First-principles data

According to LDA, TaWN<sub>2</sub> (#187) (remark: doubtful: it includes the strain energy of another functional's geometry) has an enthalpy of formation of -1.00 eV per atom. At the AM05 level, LiAgF<sub>2</sub> (#8) (remark: doubtful: it includes the strain energy of another functional's geometry) shows an enthalpy of formation of -1.90 eV per atom. At the PBE level, SrCrGa3 (P21/m) shows an enthalpy of formation of -0.17 eV per atom. According to r2SCAN, Pr<sub>3</sub>CdC (#221) has an enthalpy of formation of -0.33 eV per atom. According to PBE, Mg<sub>2</sub>FeB<sub>6</sub> (#12) has an enthalpy of formation of -0.10 eV per atom. According to PBEsol, ordered Zr<sub>0.5</sub>Hf<sub>0.5</sub>O<sub>2</sub> (#12) (remark: doubtful) has an enthalpy of formation of -3.50 eV per atom. According to PBE, LaBiAl<sub>2</sub>O<sub>6</sub> (#155) has an enthalpy of formation of -2.69 eV per atom. At the PBE+U level, Ba<sub>6</sub>Y<sub>2</sub>Cr<sub>4</sub>O<sub>15</sub> (#5) shows an enthalpy of formation of -2.90 eV per atom.